Calculated properties

1. BiSb5Se3Te6 (Cm): PET-OMat-S+D3(BJ) (machine-learned potential) Voigt–Reuss–Hill shear modulus 15.82 GPa, Hill Young's modulus E<sub>H</sub> 39.64 GPa, Poisson's ratio (Voigt–Reuss–Hill average) 0.253
2. MnFe<sub>3</sub> (Cmmm): PET-OMat-S (machine-learned potential) Voigt–Reuss–Hill shear modulus 80.80 GPa, Hill Young's modulus E<sub>H</sub> 207.7 GPa, Poisson's ratio (Voigt–Reuss–Hill average) 0.285, aggregate compressional wave velocity V<sub>P</sub> 5.728 km/s, polycrystalline shear wave velocity 3.139 km/s, elastic-constant Debye temperature T<sub>D</sub> 464.9 K
3. Ta<sub>3</sub>WMo<sub>2</sub> (Amm2): EAM (force field) Voigt–Reuss–Hill shear modulus 95.24 GPa, Hill Young's modulus E<sub>H</sub> 251.7 GPa, highest Γ-point phonon frequency of the simulation cell 226.3 cm⁻¹, energy of mixing ΔE<sub>mix</sub> (reference states: W<sub>2</sub>Mo and Ta<sub>2</sub>Mo, both in space group Fmmm) -5.219 meV per atom, Poisson's ratio (Voigt–Reuss–Hill average) 0.321, aggregate compressional wave velocity V<sub>P</sub> 4.878 km/s
4. LaAgF<sub>4</sub> (R-3m): GGA-PBEsol Voigt–Reuss–Hill shear modulus 18.51 GPa, Hill Young's modulus E<sub>H</sub> 50.45 GPa, single-crystal elastic constant C11 123.7 GPa, single-crystal elastic constant C12 56.57 GPa, single-crystal elastic constant C13 40.72 GPa
5. Cu<sub>2</sub>InAl<sub>3</sub> (Fmm2): PET-OMat-S (machine-learned potential) Voigt–Reuss–Hill shear modulus 21.41 GPa, Hill Young's modulus E<sub>H</sub> 59.13 GPa, Poisson's ratio (Voigt–Reuss–Hill average) 0.381, aggregate compressional wave velocity V<sub>P</sub> 4.487 km/s, polycrystalline shear wave velocity 1.970 km/s, elastic-constant Debye temperature T<sub>D</sub> 261.7 K
6. Si<sub>2</sub>TeS<sub>3</sub> (C2): SevenNet-l3i5 (machine-learned potential) Voigt–Reuss–Hill shear modulus 14.60 GPa, Hill Young's modulus E<sub>H</sub> 35.86 GPa, highest Γ-point phonon frequency of the simulation cell 477.9 cm⁻¹, energy of mixing ΔE<sub>mix</sub> (reference states: SiS<sub>2</sub> and SiTe<sub>2</sub>, both in space group I-42d) 25.82 meV per atom, Poisson's ratio (Voigt–Reuss–Hill average) 0.228, aggregate compressional wave velocity V<sub>P</sub> 3.753 km/s
7. Si<sub>3</sub>GeSn<sub>2</sub> (P3m1): PET-OMAD-S (machine-learned potential) Voigt–Reuss–Hill shear modulus 28.24 GPa, Hill Young's modulus E<sub>H</sub> 73.25 GPa, single-crystal elastic constant C11 91.63 GPa, single-crystal elastic constant C12 39.59 GPa, single-crystal elastic constant C13 40.63 GPa, single-crystal elastic constant C33 120.9 GPa
8. TaNbSe<sub>8</sub> (P422): SevenNet-0 (machine-learned potential) Voigt–Reuss–Hill shear modulus 10.70 GPa, Hill Young's modulus E<sub>H</sub> 28.17 GPa, single-crystal elastic constant C11 39.25 GPa, single-crystal elastic constant C12 24.92 GPa, single-crystal elastic constant C13 6.66 GPa, single-crystal elastic constant C33 77.90 GPa